Simulation summary

O vacancy near the interface of SiO₂ on a Si₀.₇₅Ge₀.₂₅(001) layer strained to the Si lattice, 5.7 Å into the amorphous SiO2 from interface 1, total charge 0, reaction: Si-Si + a free H atom → Si• + H-Si, or a bridge of H; HISS (remark: one path at one site in one model; may include a change elsewhere in the stack; not checked against measurements); energy of the initial state relative to the neutral site alone and an isolated H atom 0.02 eV; ETS relative to the isolated neutral site and a free H atom 0.07 eV; energy of the final state relative to the neutral site alone and an isolated H atom -2.02 eV
near-interface V_O, SiO₂ on the polar faces of Al₀.₂₅Ga₀.₇₅N, 5.9 Å into the amorphous SiO2 from interface 1, the metal face, (0001), of Al0.25Ga0.75N against SiO2, total charge 0, reaction: among the atoms of Si-Si + a free H atom, a step that forms Si-H; LC-ωPBE (remark: one path at one site in one model; the start was held apart, and is no minimum; not checked against measurements); energy of the initial state relative to the neutral site alone and an isolated H atom 0.12 eV